formula  space group  system  method  result  experiment
bismuth iron aluminum oxide (Bi2FeAlO6)  I4/m  -  LDA  lattice constant a 5.239 Å; lattice constant c 7.605 Å; calculated density 9.496 g/cc; mean distance to the closest neighbouring atom 1.993 Å  -
CoNi2Cu  R3m  -  PBEsol  lattice constant a 2.457 Å; lattice constant c 24.32 Å; calculated density 9.401 g/cc; mean distance to the closest neighbouring atom 2.439 Å  -
SrNiOTe  Cmcm  under 4 GPa  PBEsol  lattice constant a 4.324 Å; unit-cell edge length b 18.53 Å; lattice constant c 3.836 Å; calculated density 6.268 g/cc; mean distance to the closest neighbouring atom 2.196 Å; minimum distance from Sr to its nearest neighbors 2.507 Å  -
Mg2CdZnO4  Pm  +1.6% biaxial strain in the (001) plane  PBEsol  lattice constant a 5.412 Å; unit-cell edge length b 3.378 Å; lattice constant c 5.716 Å; calculated density 4.615 g/cc; mean distance to the closest neighbouring atom 2.001 Å; minimum distance from Zn to its nearest neighbors 1.967 Å  -
silicon-II  -  [110] axis strained uniaxially by +3%  PBEsol  lattice constant a 4.834 Å; lattice constant c 2.604 Å; calculated density 3.068 g/cc; mean distance to the closest neighbouring atom 2.503 Å; minimum distance from Si to its nearest neighbors 2.503 Å; first-shell Si bond distance (max.) 2.604 Å  unstrained Si (cubic, Fd-3m): density = 2300 kg/m³
Zn7S6Se  Imm2  -  r²SCAN  lattice constant a 3.836 Å; unit-cell edge length b 26.88 Å; lattice constant c 5.424 Å; calculated density 4.329 g/cc; mean distance to the closest neighbouring atom 2.339 Å  -
Th-Au-Al compound ThAu2Al2  P4/nmm  biaxially strained by +0.75% in the (110) plane  r²SCAN  lattice constant a 4.398 Å; lattice constant c 10.49 Å; calculated density 11.13 g/cc; mean distance to the closest neighbouring atom 2.704 Å; minimum distance from Th to its nearest neighbors 3.319 Å; first-shell Th bond distance (max.) 3.450 Å  -
niobium chromium nitride (Nb3Cr2N5)  C2/m  biaxially strained by +1.2% in the (100) plane  PBE  lattice constant a 9.651 Å; unit-cell edge length b 4.363 Å; lattice constant c 6.898 Å; calculated density 7.338 g/cc; mean distance to the closest neighbouring atom 2.109 Å; minimum distance from N to its nearest neighbors 2.055 Å  -
aluminum scandium oxide (AlSc3O6)  R3  [0001] axis strained uniaxially by +1.5%  PBE  lattice constant a 5.215 Å; lattice constant c 14.18 Å; calculated density 3.846 g/cc; mean distance to the closest neighbouring atom 1.995 Å; minimum distance from Sc to its nearest neighbors 2.043 Å; first-shell Sc bond distance (max.) 2.234 Å  -
zinc-blende mercuric selenide  F-43m  under 2 GPa  PBEsol  lattice constant a 6.059 Å; calculated density 8.348 g/cc; mean distance to the closest neighbouring atom 2.624 Å; minimum distance from Hg to its nearest neighbors 2.624 Å; first-shell Hg bond distance (max.) 2.624 Å; volume change -3.471 %  HgSe (F-43m) at ambient pressure: density = 8.25 g/cm³ (300 K); HgSe (tiemannite, F-43m) at ambient pressure: a = 6.085 Å (synthetic, X-ray diffraction)
L12 PtAu3  Pm-3m  [111] axis strained uniaxially by +0.5%  r²SCAN  lattice constant a 4.079 Å; calculated density 19.24 g/cc; mean distance to the closest neighbouring atom 2.877 Å; minimum distance from Pt to its nearest neighbors 2.877 Å; first-shell Pt bond distance (max.) 2.891 Å; average lateral strain -0.201 %  -
ordered W0.25Mo0.75Se2  Pmm2  biaxially strained by -0.75% in the (010) plane  r2SCAN+rVV10  lattice constant a 3.285 Å; unit-cell edge length b 13.16 Å; lattice constant c 5.692 Å; calculated density 7.447 g/cc; mean distance to the closest neighbouring atom 2.526 Å; minimum distance from W to its nearest neighbors 2.524 Å  -